Calculated properties

We ran an index that was given by hand on the strontium molybdenum oxide SrMo5O8 [P21/c] (gap: HSE06, wavelength: 633, pitch: 285, height: 316) (remark: with an index that was given by hand) and found that its efficiency of one zone of a flat lens at a wavelength of 633 nm is 25.9 %, its film n at 633 nm is 3.81 and its optical constant k of the film at 633 nm is 0.20.